First-principles data

| formula | symmetry | functional | Reuss bulk modulus K_R at 300 K (r2SCAN) [GPa] | experiment |
|---|---|---|---|---|
| beta-SrSi2 | I41/amd | r2SCAN, Reuss's bound at 300 K | 51.9 | SrSi2 (SrSi2 type, P4332): bulk modulus = 50.3 GPa |
| L-LiTa3O8 | - | r2SCAN, Reuss's bound at 300 K | 112.9 | - |